First-principles data

Compound, Space group, Case, Functional, Result
Ga4PAs2Sb, I-4, -, SevenNet-0 (machine-learned potential), lowest optical-branch frequency at the BZ center (negative for an imaginary mode) 75.76 1/cm
Sc2HfN2, Immm, -, PET-OMat-S (machine-learned potential), lowest optical-branch frequency at the BZ center (negative for an imaginary mode) 170.7 1/cm
Sr2CaPbTe4, P2/m, +1% uniaxial strain along [001], MACE-MPA-0 (machine-learned potential), lowest optical-branch frequency at the BZ center (negative for an imaginary mode) 42.62 1/cm
Na2HgSiS4, I-42m, -, DFT (r2SCAN), lowest optical-branch frequency at the BZ center (negative for an imaginary mode) 45.39 1/cm
In3AlPAs3, Pmm2, at 2 GPa, PET-MAD-S 1.6 (machine-learned potential), lowest optical-branch frequency at the BZ center (negative for an imaginary mode) 48.96 1/cm
Ga6AlAsSb6, Imm2, -, DFT-PBEsol, lowest optical-branch frequency at the BZ center (negative for an imaginary mode) 38.06 1/cm
BeCl2, I-42d, -, DFT-PBEsol, lowest optical-branch frequency at the BZ center (negative for an imaginary mode) 100.6 1/cm; lattice thermal conductivity (κ_xx + κ_yy + κ_zz)/3 at 300 K 3.776 W/m-K; κ_ph(300 K) perpendicular to the c axis 3.371 W/m-K; c-axis lattice thermal conductivity at 300 K 4.585 W/m-K; lattice thermal conductivity (κ_xx + κ_yy + κ_zz)/3 at 300 K with one isotope per element 3.862 W/m-K
Rh2PtCu3, Amm2, +4.5% shear strain between [100] and [010], PET-MAD-S 1.6 (machine-learned potential), lowest optical-branch frequency at the BZ center (negative for an imaginary mode) 112.8 1/cm
Ba2LaBiO6, C2/m, -, DFT (r2SCAN), lowest optical-branch frequency at the BZ center (negative for an imaginary mode) 56.19 1/cm; average electronic part of the relative permittivity 4.445; mean long-wavelength refractive index 2.108
fergusonite LuNbO4, C2/c, +1% biaxial strain in the (001) plane, hybrid DFT (HSE06), lowest optical-branch frequency at the BZ center (negative for an imaginary mode) 107.5 1/cm
Sc3AlSi2, Immm, -, optPBE-vdW, lowest optical-branch frequency at the BZ center (negative for an imaginary mode) 144.0 1/cm
CaV2O6, C2/m, +0.5% uniaxial strain along [001], DFT-PBEsol, lowest optical-branch frequency at the BZ center (negative for an imaginary mode) 80.80 1/cm; average electronic part of the relative permittivity 3.823; mean long-wavelength refractive index 1.955
NbIrZn, Cmcm, -, DFT-PBEsol, lowest optical-branch frequency at the BZ center (negative for an imaginary mode) 80.40 1/cm
Y2CuZnAs2O2, P-4m2, +2.4% biaxial strain in the (110) plane, DFT-PBEsol, lowest optical-branch frequency at the BZ center (negative for an imaginary mode) 46.38 1/cm
InGa3P3Sb, Pm, -, BEEF-vdW, lowest optical-branch frequency at the BZ center (negative for an imaginary mode) 46.31 1/cm
RbAuC2, P4/mmm, -3% uniaxial strain along [001], DFT-PBEsol, lowest optical-branch frequency at the BZ center (negative for an imaginary mode) 31.14 1/cm; average electronic part of the relative permittivity 4.494; mean long-wavelength refractive index 2.120; refractive index difference n_e − n_o 1.138
CaInVF6, P312, -, DFT (r2SCAN), lowest optical-branch frequency at the BZ center (negative for an imaginary mode) 48.34 1/cm
TiAl3-type Pd3In, I4/mmm, +1% biaxial strain in the (110) plane, PET-OMAD-S (machine-learned potential), lowest optical-branch frequency at the BZ center (negative for an imaginary mode) 124.4 1/cm
Gd3GaC, Pm-3m, -, DFT-PBEsol, lowest optical-branch frequency at the BZ center (negative for an imaginary mode) 45.01 1/cm
CsYIn2Br6, R3, on the lattice of CsLaIn2Br6, DFT (r2SCAN), lowest optical-branch frequency at the BZ center (negative for an imaginary mode) 29.42 1/cm
B2NAs, P-4m2, -, DFT (r2SCAN), lowest optical-branch frequency at the BZ center (negative for an imaginary mode) 324.8 1/cm
half-Heusler ZrPtSn, -, "+3% uniaxial strain along [001], other dimensions held", BEEF-vdW, lowest optical-branch frequency at the BZ center (negative for an imaginary mode) 146.0 1/cm
In2Al2N3As, Cmm2, at 4.5 GPa, DFT (r2SCAN), lowest optical-branch frequency at the BZ center (negative for an imaginary mode) 91.87 1/cm
InGaN2, P3m1, -3% uniaxial strain along [0001], PET-OMAD-S (machine-learned potential), lowest optical-branch frequency at the BZ center (negative for an imaginary mode) 102.8 1/cm